DFT results

Q: What does optPBE-vdW give for the Ba2Cu4Zn5(100) surface (No. 12) (thickness t = 10.2 Å) (remark: doubtful: it includes the strain energy of another functional's geometry)?
A: The surface energy σ is 0.9 J m⁻².

Task: estimate the MACE-MPA-0 (machine-learned potential) result for the (101) surface of Co4CuAl5 (P4/mmm) (11.1 Å film).
Answer: surface energy σ 2.4 J m⁻²

Task: estimate the r²SCAN+SOC result for the CaAu2AgAl2(10-10) surface (No. 164) (thickness t = 7.7 Å) (remark: doubtful: it includes the strain energy of another functional's geometry).
Answer: surface energy σ 1.3 J m⁻²

Q: What does r²SCAN+D3(BJ) give for the PdZrAs2(100) surface (No. 129) (thickness t = 5.8 Å)?
A: The surface energy σ is 1.7 J m⁻².

Q: What does HSE06 give for the YSc2Pd4Zn(11-20) surface (No. 166) (thickness t = 4.6 Å) (remark: doubtful: it includes the strain energy of another functional's geometry)?
A: The surface energy σ is 1.1 J m⁻².

Task: estimate the MS1 result for the InAu3Sn(100) surface (No. 59) (thickness t = 5.5 Å) (remark: doubtful: it includes the strain energy of another functional's geometry).
Answer: surface energy σ 0.6 J m⁻²

Q: What does r²SCAN+SOC give for the V3Ru(110) surface (No. 225) (thickness t = 10.4 Å)?
A: The surface energy σ is 3.0 J m⁻².

Q: What does MACE-MPA-0 (machine-learned potential) give for the MoRh4Pt4(100) surface (No. 139) (thickness t = 16.3 Å)?
A: The surface energy σ is 2.2 J m⁻².

Q: What does r2SCAN give for the CaAuAl(100) surface (No. 129) (thickness t = 10.7 Å)?
A: The surface energy σ is 1.0 J m⁻².

Q: What does HSE06 give for the columbite-type SnO2(110) surface (thickness t = 11.0 Å)?
A: The surface energy σ is 1.4 J m⁻².

Task: estimate the r²SCAN+SOC result for the Zr2Mo3Ge4(100) surface (No. 14) (thickness t = 12.8 Å) (remark: doubtful: it includes the strain energy of another functional's geometry).
Answer: surface energy σ 1.6 J m⁻²

Q: What does PBEsol give for the ordered SnS0.5SeTe0.5(110) surface (No. 44) (thickness t = 5.4 Å)?
A: The surface energy σ is 0.3 J m⁻².

Task: estimate the PBEsol result for the (100) surface of Ca2Pd2Bi (P4/mbm) (11.6 Å film).
Answer: surface energy σ 0.9 J m⁻²

Task: estimate the r²SCAN+rVV10 result for the NiTi(010) surface (No. 62) (thickness t = 8.1 Å).
Answer: surface energy σ 2.7 J m⁻²

Q: What does HISS give for the GeSi3C(11-20) surface (No. 166) (thickness t = 5.4 Å) (remark: doubtful: it includes the strain energy of another functional's geometry)?
A: The surface energy σ is 1.2 J m⁻².

Task: estimate the r2SCAN result for the K2CdGeSe4(100) surface (No. 121) (thickness t = 4.0 Å).
Answer: surface energy σ 0.3 J m⁻²

Task: estimate the BEEF-vdW result for the PdAu2(10-11) surface (No. 166) (thickness t = 13.5 Å) (remark: doubtful: it includes the strain energy of another functional's geometry).
Answer: surface energy σ 1.1 J m⁻²

Task: estimate the vdW-DF3-opt1 result for the (100) surface of NbNiGe (Pnma) (6.2 Å film) (remark: doubtful: it includes the strain energy of another functional's geometry).
Answer: surface energy σ 2.9 J m⁻²

Q: What does r²SCAN+rVV10 give for the (10-11) surface of IrNi2Sb6 (P-31m) (11.3 Å film) (remark: doubtful: it includes the strain energy of another functional's geometry)?
A: The surface energy σ is 1.1 J m⁻².

Q: What does LDA give for the Zr4N(110) surface (No. 64) (thickness t = 11.1 Å) (remark: doubtful: it includes the strain energy of another functional's geometry)?
A: The surface energy σ is 2.5 J m⁻².

Task: estimate the HSE06 result for the V4MoIr5(101) surface (No. 123) (thickness t = 5.4 Å) (remark: doubtful: it includes the strain energy of another functional's geometry).
Answer: surface energy σ 3.0 J m⁻²

Q: What does LDA give for the TiVRuSn(110) surface (No. 216) (thickness t = 4.4 Å) (remark: doubtful: it includes the strain energy of another functional's geometry)?
A: The surface energy σ is 2.0 J m⁻².

Q: What does r²SCAN+SOC give for the Hf3PtAl3Ge2(10-10) surface (No. 189) (thickness t = 11.7 Å) (remark: doubtful: it includes the strain energy of another functional's geometry)?
A: The surface energy σ is 1.3 J m⁻².

Task: estimate the r²SCAN+rVV10 result for the CsCrTe2(11-20) surface (No. 166) (thickness t = 6.2 Å) (remark: doubtful: it includes the strain energy of another functional's geometry).
Answer: surface energy σ 0.5 J m⁻²